{"compound": "Hf1 Pt1 Se4", "space_group": "No. 10", "system": "-1% equibiaxial strain in (100)", "method": "PBE+D3(BJ)", "longest Hf–neighbour distance in the first coordination sphere [angstrom]": 2.661, "strain component in the direction normal to (100) [%]": 0.876}